Computed values

Calculations on the point defect La_B in BN (No. 216) with DD-RSH-CAM yield a d_NN(La–N) at q = +2 of 1.88 Å, an off-centre displacement of the La atom at charge +2 of 0.34 Å, a d_NN(La–N) at q = +1 of 1.96 Å, an off-centre displacement of the La atom at charge +1 of 0.20 Å, a d_NN(La–N) at q = 0 of 2.03 Å and an off-centre displacement of the La atom at charge 0 of 0.02 Å. Calculations on the reaction N-H* + Ru(EtCp)2 → N-Ru(EtCp)* + EtCpH (Ru(EtCp)2 = bis(ethylcyclopentadienyl)ruthenium) at a full inhibitor layer of HCOOH (bound by HCOOH + NH2* → CHO2* + NH3; 4.3 per nm²), less one molecule per cell, on amorphous Si3N4 with 4.3 NH2 and 4.3 NH per nm² (1.16 nm² cell) with rev-vdW-DF2//r²SCAN+rVV10 (remark: not checked against measurements; its edge-sharing tetrahedra may be unusually reactive; one patch of a glass that a learned potential made; the separated products may be too high; the slab has a lower form) yield a net reaction energy with reactants and products at infinite separation of 2.28 eV. Calculations on 1-hexyne adsorbed on Mo (110), bare (in-plane cell area 1.12 nm²) with transition-state theory on r²SCAN+rVV10 yield a k_B T² d ln k_des/dT for molecular desorption at 250 °C of 4.64 eV, a log10(A_des / s⁻¹) for molecular desorption at 250 °C of 19.2, a common logarithm of k_des in s⁻¹ for the molecularly adsorbed species leaving intact at 150 °C of -36.0, a common logarithm of k_des in s⁻¹ for the molecularly adsorbed species leaving intact at 250 °C of -25.5, a common logarithm of k_des in s⁻¹ for the molecularly adsorbed species leaving intact at 350 °C of -18.3 and a common logarithm of k_des in s⁻¹ for the molecularly adsorbed species leaving intact at 450 °C of -13.2. Calculations on the reaction Br* + H* → HBr(g) (recombinative desorption) at two top atoms that surface each other across a trough (Si-Br and Si-H) on H-terminated Si(110) except at the reaction site (in-plane supercell area 1.25 nm²) with r²SCAN+rVV10 (remark: not checked against measurements) yield a reaction energy ΔE_r to the isolated products of 3.17 eV, a reaction energy with products still adsorbed of 2.86 eV and an E_des (product) of 0.31 eV. Calculations on a 3-atom Mo cluster on 4H-SiC(0001), with one H on each top Si atom (lowest form found, including any reaction with the surface) with r²SCAN+rVV10 (remark: this method missed its lab check; it reacts with the surface, and a lower structure may well be missing) yield an E_b/n relative to isolated adatoms (positive = attractive) of 1.91 eV, an energy per metal atom referenced to the bulk phase of the metal of 2.79 eV and a binding energy per atom relative to free atoms (positive = bound) of 3.20 eV. Calculations on manganese solute at the Σ11[1-10](332) symmetrical tilt grain boundary in face-centered cubic copper (1 solute atom per 1.20 nm²) with PBEsol (remark: the same calculation in r2SCAN missed its lab check) yield an energy change on moving the solute from a substitutional site in bulk Cu to the most stable segregation site of -0.15 eV. Calculations on a single Ga atom on free-standing graphene with a three-atom vacancy with HSE06+rVV10 on r²SCAN+rVV10 geometries (remark: the same calculation in r2SCAN+rVV10 missed its lab check) yield a binding energy at the most stable site, relative to the free atom (positive = bound) of 5.39 eV and an energy at the most stable site relative to an adatom on the pristine sheet of -4.39 eV. Calculations on diffusion of the Al vacancy along the Σ5 (210)[001] symmetric tilt grain boundary in L12 Al3Sc with RPBE (remark: not checked against measurements) yield a ΔE_m ([001]) of 0.53 eV, a ΔE_m ([1-20]) of 0.36 eV, a migration barrier along the easiest direction, referenced to bulk of -0.54 eV and a migration barrier in the easiest direction minus the bulk's, plus the segregation energy of -1.29 eV. With r²SCAN+rVV10, we obtain for tetragonal (P42/nmc) Hf0.5Zr0.5O2 with Ga on 12.5% of the cation sites and compensating vacancies on 3.12% of the O sites (clamped to the polar phase's (001) plane at -2% biaxial strain, in its own lowest orientation, one quasi-random Hf14Zr14Ga4O62 cell) (remark: not checked against measurements; the tetragonal cell is distorted, and is tetragonal only on average) an ε_∞ (mean) of 4.80. Calculations on the reaction Rh(C2H5)(PF3)2* → Rh(C2H4)(PF3)2* + H* on Al/Rh-terminated RhAl(110) with harmonic transition-state theory on r²SCAN+rVV10//rev-vdW-DF2 (remark: the same calculation in rev-vdW-DF2 missed its lab check on barriers) yield a log10 of the forward rate constant in s⁻¹ at 200 °C of 5.9, a log10 of the forward rate constant in s⁻¹ at 300 °C of 7.1, a log10 of the forward rate constant in s⁻¹ at 400 °C of 8.0 and a log10 of the reverse rate constant in s⁻¹ at 300 °C, per site at unit coverages of 2.7. Calculations on the gas-phase dissociation SnCl2(OMe2) → SnCl(OMe2) + Cl with B2GP-PLYP-D3(BJ)//ωB97X-D3(BJ) (remark: not checked against measurements) yield a BDE at 0 K of 4.10 eV. Calculations on an O atom (bonded to 2 Si at 1.63 Å with an angle of 128°; 3.2 Å from the defect's centre; 2.1 Å into the amorphous SiO2 from the interface) at an O dangling bond (backed by one Si) with Cl in place of the O (charge 0; 4.0 Å into the amorphous SiO2 from the interface) in a stack of SiO2/Si(001) with PBEsol ΔSCF on HSE06 geometries (remark: atoms' shifts narrowly missed their lab check; one small model of the interface) yield a defect-induced shift in the O 1s binding energy of the same atom of -0.29 eV, an initial-state contribution to the O 1s core-level shift relative to the same atom without the defect of -0.34 eV and a ΔE_B^final(O 1s), screening term only, vs. the same atom without the defect of 0.05 eV. Calculations on the reaction Hf(MeCp)2Me(OMe) → Hf(MeCp)2(OMe)* + Me* (Hf(MeCp)2Me(OMe) = methoxo(methyl)bis(methylcyclopentadienyl)hafnium) at a full inhibitor layer of bis(dimethylamino)dimethylsilane (bound by SiMe2(NMe2)2 → SiC4H12N* + C2H6N*; 1.3 per nm²) on bare W(110) (1.48 nm² cell) with r²SCAN+rVV10 (remark: not checked against measurements; a product has no bond to the surface, and might desorb; the inhibitors move aside, over an unknown barrier) yield a ΔE_r for forming the adsorbed products from the non-interacting reactants of 0.58 eV. With HSE06 (relaxed in HSE06), we obtain for F on O's site in amorphous In-Ga-Zn oxide (In:Ga:Zn = 3:2:1) (mean over sites) (remark: a learned potential made the glass; not checked against measurements) an energy change on filling the oxygen vacancy from ½F2 (charge 0 before and +1 after, Fermi level at the conduction band edge, negative if favourable) of -4.49 eV and an energy change on filling the oxygen vacancy from ½F2 (charge +2 before and +1 after, Fermi level at the conduction band edge, negative if favourable) of -4.42 eV. With PBE0-D3(BJ)/SMD//B3LYP-D4, we obtain for the reaction of the F⁻ anion with GeF3–SiH3 (model compound for SiGe) that cleaves the Ge–Si linkage in water (microsolvated by 3 extra waters, 1 mol/L etchant, associative route) (remark: this method missed its lab check) a Gibbs free energy of the reactant complex relative to the separated reactants at 25 °C of 42.3 kJ/mol, a relative free energy ΔG of the adduct IM1 at 25 °C (separated reactants taken as zero) of -10.5 kJ/mol, a ΔG(separated reactants → transition state 2) for forming the Ge–O bond at 25 °C of 2.9 kJ/mol, a Gibbs free energy change from the separated reactants to the second intermediate, an adduct, at 25 °C of 1.9 kJ/mol, a free energy of TS3 with respect to the isolated reactants at 25 °C for Ge–Si bond cleavage with 2 hydrogen transfers of 139.5 kJ/mol and a ΔG of the product complex vs. separated reactants (25 °C) of -22.2 kJ/mol. With rev-vdW-DF2, we obtain for the reaction Ni(Cp)* + O* → Ni(cyclo[CCHCHCHCH])* + OH* on Ni(111) (remark: this method puts whole depositions too far uphill) a Δ_rE for separately adsorbed species of 0.24 eV.